DFT results

[MVS] Ga₂N₅Sc₃, (001) thin film, slab thickness ca. 8 Å, Miller indices {110} referred to the underlying cubic lattice: ionization energy = 3.09 eV
[LDA] tetragonal magnesium fluoride(100) surface, 13.9 Å thick film: ionization energy = 9.40 eV
[r2SCAN+rVV10] BaBr₂O₆(010) surface (C2/c, No. 15), 8.1 Å thick film: ionization energy = 7.74 eV
[r²SCAN] As₄Ga₅P(100) surface (I4̄m2, No. 119), 7.9 Å thick film: ionization energy = 5.26 eV
[rev-vdW-DF2] Al₂Br₃P₃Si₂ (P31m, No. 157), free-standing 2D crystal, 1-layer (remark: doubtful): ionization energy = 6.33 eV
[HSE] AgAlTe₂ (silver aluminum telluride) (Pmn2₁, No. 31), (100)-oriented surface, 8.8 Å thick film: ionization energy = 5.84 eV
[r2SCAN+D3(BJ)] W2MoS6 (Cm), sheet, 1 layer: ionization energy = 5.98 eV
[HSE] Ti2IrO5 (C2/m), (001) surface, 9.7 Å film: ionization energy = 4.69 eV
[HSE] Cs2LiIrBr6 (P-3m1), (11-20) surface, 11.2 Å film: ionization energy = 6.09 eV
[LDA] Al₂AsP(110) surface (I4̄2d, No. 122), 9.8 Å thick film: ionization energy = 5.69 eV
[GGA-PBEsol] AgOSeY(112̄0) surface (R3̄m, No. 166), 3.9 Å thick film: ionization energy = 5.20 eV
[HISS] AsAuSr(112̄0) surface (P6₃/mmc, No. 194), 8.9 Å thick film: ionization energy = 4.13 eV
[GGA-PBEsol] InAlPSb (R3m), (11-20) surface, 4.2 Å film: ionization energy = 5.34 eV
[HSE] CdSe₂Te₂Zn₃(010) surface (Cm, No. 8), 6.3 Å thick film: ionization energy = 6.16 eV
[HSE] AlBi₂Ga(112̄0) surface (R3m, No. 160), 6.7 Å thick film: ionization energy = 4.54 eV
[r²SCAN] CaCuBi (P63mc), (10-10) surface, 8.0 Å film: ionization energy = 3.93 eV
[HISS] Ga₃SSeTe, free-standing 2D crystal (remark: doubtful): ionization energy = 6.00 eV
[GGA-PBEsol] Ge₂MgO₆Sn (R3, No. 146), free-standing 2D crystal, 1-layer (remark: doubtful): ionization energy = 5.89 eV
[BLYP] H₆OsSr₂(110) surface (Fm3̄m, No. 225), 10.7 Å thick film: ionization energy = 3.42 eV
[HISS] NbO₄Ru(100) surface (P4̄2₁m, No. 113), 9.6 Å thick film: ionization energy = 7.12 eV
[r²SCAN] AsLaSSr(112̄0) surface (R3m, No. 160), 6.5 Å thick film: ionization energy = 3.51 eV
[r²SCAN] BiIn3S6 (P21/m), (010) surface, 5.8 Å film: ionization energy = 5.73 eV
[r2SCAN+SOC] Ba₂HgPSb(010) surface (P2₁/m, No. 11), 11.7 Å thick film: ionization energy = 3.69 eV
[rVV10] MoSSe (Pmmn, No. 59), free-standing 2D crystal, thickness of 2 layers: ionization energy = 5.40 eV